Calculated properties

| Formula | Symmetry | System | Method | Remark | Maximum zone-center phonon frequency (no LO-TO splitting) [cm^-1] |
|---|---|---|---|---|---|
| ordered GeS0.5Se0.5 | I41/amd | P = 2 GPa | PBEsol | without LO-TO splitting | 200 |